First-principles data

3C-CSi, Cu_Si center, energetically preferred configuration in each charge state by DFT-HSE06 (remark: the spin is unsure; it may have changed its form; not checked against measurements) => strain-induced shift in formation energy for the lowest-energy defect orientation, uniaxial stress along [110], +1% strain, q = -1, E_F = E_VBM -139 meV